Simulation summary

- Ba2CoO6V (Fm-3m, no. 225): PBEsol (remark: doubtful: the run may have ended in a false, metastable or unconverged electronic or spin state) density 6.688 g/cm³, mean distance to the nearest neighbour 2.084 Å, lattice constant a 7.815 Å, mean distance from Ba to its 12 nearest neighbours 2.763 Å
- BiCu3Sn2 (P63/mmc, no. 194), (10-10) slab, 7.3 Å thick film: r2SCAN+SOC (remark: doubtful: it includes the strain energy of another functional's geometry) surface energy 0.6 J/m²
- CO2 (C2): PBEsol mean electron mass 2.05 electron masses
- CdMgTe5Zn3 (R3m, no. 160), (11-20) slab, 8.8 Å thick film: HSE12s calculated band gap 2.7 eV